DFT results

Task: estimate the r2SCAN result for an In atom (bonded to 4 O at 2.03 to 2.16 Å) in low-density amorphous structure of InGaZnO4 at 4.75 grams per cubic centimetre (non-defective cell, melt-quench realization 1) (remark: such values missed their lab check, which had only other elements; a learned potential made the glass).
Answer: QCC C_Q for In-115 -360 MHz and asymmetry parameter of the nuclear quadrupole interaction 0.57